DFT results

[MS0] AlLu3O6 in Cmc21, No. 36: theoretical band gap = 4.5 eV